First-principles data

With WC, we obtain for a (110)-oriented film of titanium nitride (TiN) (about 8 Å thick, with Hf for the outermost Ti) a near-Fermi-level density of states (DOS, window half-width ≈ 0.2 eV) of 0.545 states/eV per atom.
Calculations on a (110)-oriented surface of half-Heusler LuPtBi (space group F-43m, #216) (11.5 Å film) with DFT-LDA yield a near-Fermi-level density of states (DOS, window half-width ≈ 0.2 eV) of 0.200 states/eV per atom.
With PBE+D3(BJ), we obtain for a 2D slab of TiPtSe2Te2 (space group P3m1, #156) (2 layers) a near-Fermi-level density of states (DOS, window half-width ≈ 0.2 eV) of 0.390 states/eV per atom.
With r²SCAN, we obtain for a (010)-oriented surface of TiMo2 intermetallic (space group Fmmm, #69) (11.4 Å film) a near-Fermi-level density of states (DOS, window half-width ≈ 0.2 eV) of 1.016 states/eV per atom.
Calculations on a (010)-oriented surface of Pt2GeSi (space group Pmc21, #26) (12.1 Å film) with WC yield a near-Fermi-level density of states (DOS, window half-width ≈ 0.2 eV) of 0.448 states/eV per atom.
Calculations on a (10-10) film of PdTe2 (about 10 Å thick) with vdW-DF-cx (remark: doubtful) yield a near-Fermi-level density of states (DOS, window half-width ≈ 0.2 eV) of 0.289 states/eV per atom.
Calculations on the (11-20) surface of CoRhAl (space group P3m1) (5.4 Å film) with revPBE yield a near-Fermi-level density of states (DOS, window half-width ≈ 0.2 eV) of 1.235 states/eV per atom, a spin polarization P close to the Fermi level of -52.58 % and a largest single-site spin moment (m_max) of 1.616 μ_B.
Calculations on the (101) surface of PdPb2 (space group I4/mcm) (4.4 Å film) with GGA-PBEsol yield a near-Fermi-level density of states (DOS, window half-width ≈ 0.2 eV) of 0.468 states/eV per atom.